Compound & Case & Functional & Remark & Segregation energy at the most stable site, relative to a substitutional site in bulk Cu (negative = favorable segregation) [eV] \\
\hline
Si at the Σ5 (310)[001] symmetric tilt grain boundary in fcc Cu & one solute atom per 0.81 nm² & DFT (r2SCAN) & this method missed its lab check & -0.35 \\